Computed values

Ga<sub>7</sub>N<sub>3</sub>As<sub>3</sub>Sb in Imm2, #44; SG4; calculated bandgap energy: 0.00 eV
In2ZrCl6 in P-3m1; rev-vdW-DF2; calculated bandgap energy: 2.66 eV